Simulation summary

At the r2SCAN+rVV10 level, the band of the Si-O stretch of O bonded to Ru and Si (one mode per cell) at the reacting site before the step O-Ru(EtCp)* + N2H4 → O-Ru(NHNH2)* + EtCpH (earlier: Ru(EtCp)(dmpd) binds at O-H and loses dmpd as Hdmpd; dmpd = 2,4-dimethylpentadienyl) on hydroxylated (101) face of α-cristobalite SiO$_2$ with 4.9 OH nm⁻² present as single silanols (1.6 nm² surface cell) (remark: such values missed their lab check in r2SCAN+rVV10) shows a harmonic frequency of 1017 1/cm and a harmonic frequency of the deuterated isotopologue (D replacing H) of 1015 1/cm.
According to ωB97X-D3(BJ), the reactant complex of the gas-phase protolysis Hf(CH3O)Cl3 + CH3OH → Hf(CH3O)2Cl2 + HCl (singlet) has a d(Hf–Cl) for the bond broken by the reaction of 2.39 Å, a MBO(Hf–Cl) for the bond broken during the reaction of 0.94, a d(H–O) for the bond broken by the reaction of 0.97 Å, a MBO(H–O) for the bond broken during the reaction of 0.94, a d(Hf–O) for the bond formed by the reaction of 2.32 Å and a Mayer bond order for the hafnium–oxygen bond established in the course of the reaction of 0.32.
At the rev-vdW-DF2 level, single Pd adatom on a freestanding 1T-SnSe$_2$ monolayer (remark: the adatom has sunk in, nearly as a split interstitial; not checked against measurements) shows a neutral defect formation energy referenced to fcc Pd of 0.27 eV.
According to harmonic transition-state theory on optB88-vdW//rev-vdW-DF2, CHOH* dissociating to HCO* + H* on Al/Cu-terminated θ-CuAl$_2$(101) (remark: the same calculation in rev-vdW-DF2 missed its lab check on barriers; the surface itself rearranges) has a log₁₀(k_−1/s⁻¹), reverse step, per site with θ = 1 for each reacting adsorbate, T = 300 °C of 2.5.
According to HSE06 on r2SCAN geometries, an O atom (bonded to 1 In and 3 Ga; 2.82 Å from the defect) at an O vacancy holding one H (charge +1; as H on metal; the missing O was bonded to 3 Ga; nearest metals Ga at 2.0 Å, Ga at 2.1 Å, Ga at 2.2 Å, In at 3.5 Å and In at 3.7 Å) in amorphous indium gallium oxide with an atomic In:Ga ratio of 1:5 (remark: such values missed their lab check; a learned potential made the glass; the sign means little, as η is near 1) has a ¹⁷O quadrupole coupling C_Q (eQV_zz/h) of -2.63 MHz.
According to DFT-r2SCAN, a complex of a Sn substitutional on In and a W substitutional on In (Sn$_\text{In}$–W$_\text{In}$) in GaInO$_4$Zn (space group P2/m) (ordered cations, on the In site with 6 O neighbours (mean 2.19 Å) and the In site with 6 O neighbours (mean 2.19 Å), spin 1 μB at q = +3 and 2 μB at q = +2, metastable configuration at q = +2) (remark: the pair isn't bound at some charges; such values missed their lab check) has a relaxation energy in charge state +3, from the equilibrium geometry of charge state +2 of 0.91 eV, an electron–phonon coupling strength (Huang–Rhys factor) in charge state +3, from the geometry of charge state +2 of 19, an effective vibrational quantum ħΩ at charge +3 along the generalized coordinate Q between charge states +3 and +2 of 41 meV, an effective vibrational quantum ħΩ at charge +2 along the generalized coordinate Q between charge states +3 and +2 of 39 meV and a photoluminescence linewidth at 0 K for recombination of a valence-band hole with the defect in charge state +2 of 0.49 eV.
At the r2SCAN-D4//ωB97X-D3(BJ) level, the gas-phase protolysis Ga(CH3O)F2 + CH3OH → Ga(CH3O)2F + HF shows a molar reaction enthalpy Δ$_r$H at T = 298 K of 24.7 kJ/mol.
According to binary-encounter-Bethe (BEB) theory on G0W0 levels//ωB97X-D3(BJ), gaseous SbFBr2 (name: dibromofluoroantimony) (remark: not checked against measurements) has an electron energy E$_{max}$ at peak ionization cross section of 66 eV.
According to HISS, an ordinary Al–O bond near the interface between the Al$_2$O$_3$ film and the GaN(0001) surface (1.1 Å into the amorphous Al2O3 from interface 2, the N face, (000-1), of GaN against Al2O3, total charge 0, reaction: among the atoms of Al-O + HF, a step that breaks Al-O and O-H and forms Al-O and O-H) (remark: one path at one site in one model; not checked against measurements) has a ΔE = E$_{final}$ − E$_{initial}$ of 0.43 eV.
According to rev-vdW-DF2, the elementary step SiHI* → SiH* + I* at the Co/Si-terminated (110) surface of CoSi$_2$ (remark: this method missed its lab check) has an energy barrier for the surface reaction from the adsorbed initial state of 0.15 eV.
At the r2SCAN+rVV10 level, the reaction W(CO)5* → W(CO)4* + CO* (further dissociation; following W(CO)6 → W(CO)5* + CO*; the grafted W is bonded to three Co of the surface) on Co(0001) clean surface (0.84 nm² supercell) (remark: the initial surface has a lower form) shows a change in zero-point energy on reaction of -0.03 eV.
According to HSE06-D3(BJ)//r2SCAN+rVV10, the ligand transfer F* + CH3COCl → Cl* + CH3COF, which hands Cl to a top Ga atom (originally bonded to 3 F and 2 O) on fluorinated β-Ga$_2$O$_3$ (010) surface with an F coverage of 11.6 nm⁻² (1.37 nm² supercell) (remark: not checked against measurements; the ligand ends on another atom; the surface is metastable, as it has a lower form) has an E(separated products) − E(most strongly bound state found) of 1.01 eV.
At the RPBE//rev-vdW-DF2 level, bond cleavage in N(CH$_3$)$_2$* yielding CH$_3$NCH$_2$* and H* on the Co/Si-terminated (100) facet of CoSi decorated with Si adatoms at 12.8 nm⁻² (supercell area of 1.17 nm²) (remark: not checked against measurements; the surface itself rearranges) shows a reaction energy at infinite separation of the adsorbed species of 0.12 eV.
According to HSE06 on r2SCAN geometries, a Ga atom (bonded to 4 O at 1.82 to 1.89 Å) in amorphous In-Ga-Zn oxide (In:Ga:Zn = 2:3:1) (defect-free, quenched sample 6) (remark: such values missed their lab check; a learned potential made the glass) has a gallium-71 quadrupolar coupling C_Q of 8.9 MHz.
At the r2SCAN on HSE06 geometries level, a complex of a Ta substitutional on Hf and a Zr substitutional on Hf (Ta$_\text{Hf}$–Zr$_\text{Hf}$) in monoclinic HfO$_2$ (charge 0, spin 1/2, about C1 symmetry, nucleus: Hf with 7 O at 2.04 to 2.26 Å, 3.29 Å from the atom with the most spin) (remark: hardly checked against measurements for such a metal; the isotropic part lacks core polarization) shows a Hf-177 isotropic HFCC of 6.07 MHz and a ¹⁷⁷Hf anisotropic hyperfine parameter b (A∥ = a + 2b) of 0.22 MHz.
At the PBE0-D3(BJ)/SMD//B3LYP-D4 level, the aqueous cleavage of the Si-O bond of Si(OH)2-O in the ring Si(OH)2O(SiH2O)3 (a cluster model of SiO2) by F⁻ with NH4⁺ (3 further explicit waters, etchant at 1 mol/L, its parts already together, associative path) (remark: this method missed its lab check) shows a maximum Gibbs energy rise from the reactants or any minimum to a later transition state at 25 °C of 60.7 kJ/mol and a log10(k$_{Eyring}$/s⁻¹) per bond at 25 °C with 1 mol/L pre-associated etchant of 2.2.
At the r2SCAN+rVV10 level, monoclinic P21/c Hf$_{0.75}$Zr$_{0.25}$O$_2$ with 3.12% cation-site Ca doping and 1.56% of O sites vacant for charge compensation (stress-free, Hf$_{23}$Zr$_8$CaO$_{63}$ SQS supercell, one configuration) shows an average low-frequency dielectric constant at constant strain of 17.7, a smallest principal value of ε$_r$^S (static) of 14.7, an intermediate principal static dielectric constant (strain-clamped) of 18.5 and a maximum principal static dielectric constant, strain-clamped of 19.9.
At the r2SCAN on HSE06 geometries level, Mg on Si's site next to interstitial C in 4H-SiC (space group P63mc) (4H polytype, charge -1, spin 1/2, on the quasi-cubic site of Si, about Cs symmetry, nucleus: Mg with 5 C at 2.05 to 2.22 Å, part of the defect, 2.22 Å from the atom with the most spin) (remark: the isotropic part lacks core polarization) shows an isotropic HFCC of magnesium-25 of 0.76 MHz and an axial component b of the ²⁵Mg hyperfine tensor (A$_∥$ = A$_{iso}$ + 2b) of 0.08 MHz.
At the DFT-HSE06 level, a Cd substitutional on Al (Cd$_\text{Al}$) in ordered AlSb$_{0.75}$As$_{0.25}$ (space group P$\bar{4}$3m) (chemically ordered alloy) (remark: a further charge may be stable; not checked against measurements) shows a highest stable charge state of 0.00 e and a q$_{min}$ (lowest stable charge state) of -1 e.
According to r2SCAN+rVV10, a neutral Al atom on C's site in H-passivated diamond(111) (0.88 nm² supercell) (remark: this method missed its lab check) has a surface segregation energy relative to the eighth atomic layer (negative when favoured) of -3.31 eV, a segregation energy from the eighth atomic layer to the second atomic layer (negative if favourable) of -1.61 eV, a segregation energy from the eighth atomic layer to the third atomic layer (negative if favourable) of -0.96 eV, an energy of segregation from the 8th to the 4th atomic layer (negative when favoured) of -0.09 eV and a ΔE$_{seg}$, L8 → L1 plus desorption of that site's H as ½ H$_2$ (negative if favourable) of -1.34 eV.
At the PBEsol on r2SCAN+rVV10 geometries level, an unsupported 6-cation-layer Hf$_{0.5}$Zr$_{0.5}$O$_2$ (111) slab cleaved from the monoclinic P21/c phase (Hf and Zr in alternate planes, bare, doped with 1 Si for Hf per 49 Å² cell, dopants in the outermost cation layer) (remark: the same calculation in r2SCAN+rVV10 missed its lab check; includes a lasting rearrangement of the host) shows a dopant segregation energy referenced to the film's central layers (negative when segregation is favoured) of -1.785 eV per Si.
At the DFT-HSE06 level, an As vacancy near the interface of pseudomorphic In0.5Al0.5As on In0.5Ga0.5As(001) (9.5 Å into the In0.5Ga0.5As from interface 2, at a site bonded to 2 Ga + 2 In) (remark: one site in one model; one charge is only metastable; this method missed its lab check; includes rebonding) shows a vertical transition level relative to the valence band maximum of In$_{0.5}$Ga$_{0.5}$As, q = +2 → +1 of 0.11 eV, a relaxation energy after the vertical transition from charge +2 to +1 of 0.68 eV and a mass-weighted structural difference between the equilibrium geometries in charge states +2 and +1 of 8.0 amu^½ Å.
According to DFT-r2SCAN, a Hf substitutional on Si (Hf$_\text{Si}$) in Si$_3$Ti$_5$ (space group P6$_3$/mcm) has a Hf site moment, m(Hf) of 0.03 μ_B, a defect relaxation volume of 10.7 Å3, a shortest hafnium-titanium distance of 2.67 Å and a shortest hafnium-silicon distance of 2.85 Å.
According to PBE0-D3(BJ)/SMD//B3LYP-D4 with no outer waters, the aqueous conversion of [Hf(C7H4O3)(H2O)6]²⁺ (square antiprismatic, singlet, ligand bound by 1 carboxyl O and 1 phenolic O) to [Hf(C7H5O3)(OH)(H2O)4]²⁺ (pentagonal bipyramidal, singlet, ligand bound by 1 carboxyl O and 1 phenolic O, protonated at carboxyl O) (balanced by liquid water; ligand, in any protonation state: salicylate) (remark: not checked against measurements) has a standard free energy change ΔG° at 25 °C of -14.6 kJ/mol.